With DFT (PBEsol), we obtain for rhombohedral Mg2Ni3P in R-3m, rhombohedral ([0001] axis strained uniaxially by +0.5%) a density of states within about 0.2 eV of the Fermi energy of 0.502 states/eV per atom, a strain energy Es of 0.238 meV/atom and a uniaxial stress σ (positive in tension) of 1.275 GPa.
With PBE+U, we obtain for orthorhombic Sr2InFeO5 in Ima2, orthorhombic a unit-cell parameter a of 16.53 Å, a unit-cell parameter b of 5.712 Å and a cell length c of 5.589 Å.